amorphous In-Ga-Zn-O (In:Ga:Zn = 2:1:1), Ga atom (with a share of the trapped electrons; neighbours O at 1.93, 1.93, 2.00 and 2.27 Å; nearest metal Ga at 2.56 Å; 1.59 Å from the defect) at an O vacancy (charge 0; the missing O was bonded to 1 In, 2 Ga and 1 Zn; nearest metals Ga at 1.6 Å, Ga at 1.6 Å, In at 2.2 Å, Zn at 2.4 Å and In at 3.7 Å) by LAK ΔSCF on r²SCAN geometries (remark: not checked against measurements; a learned potential made the glass) => ΔEB(Ga 2p) with respect to the pristine-film Ga average 0.14 eV
Si3N4 on the polar faces of Al0.25Ga0.75N, Ga atom (bonded to 3 N at 1.89 Å; 4.4 Å from the defect's centre; 1.0 Å into the Al0.25Ga0.75N from the interface at the metal face (0001) of Al0.25Ga0.75N) at interstitial H (charge +1; 1.8 Å into the amorphous Si3N4 from the interface at the metal face (0001) of Al0.25Ga0.75N) in a stack by HSE06 ΔSCF (remark: atoms' shifts narrowly missed their lab check; one small model of the interface; includes a wider rearrangement of the stack; a bond of the stack has broken) => Ga 2p XPS chemical shift relative to the average binding energy inside defect-free Al0.25Ga0.75N 1.20 eV